Calculated properties

At the ωB97M-V without VV10//ωB97X-D3(BJ) level, gaseous Si(O)Me (name: methyloxosilicon) shows a permanent electric dipole moment of 4.25 D.